When AsCd4P2Rb (#166) (+1% (0001) biaxial strain) is calculated with DFT-HSE06, the computed smallest direct gap is 0.500 eV. We ran GW (G0W0@r²SCAN) on AsSbSr3 (#59) (using the Sr3AsBi cell parameters) and found that its computed smallest direct gap is 1.669 eV. We ran GLLB-SC on HfSeH2 (R3m) (on the lattice of HfSH2) and found that its computed smallest direct gap is 1.436 eV. We ran MS-PBEl on InGa2AlSb4 (Amm2) and found that its computed smallest direct gap is 0.159 eV.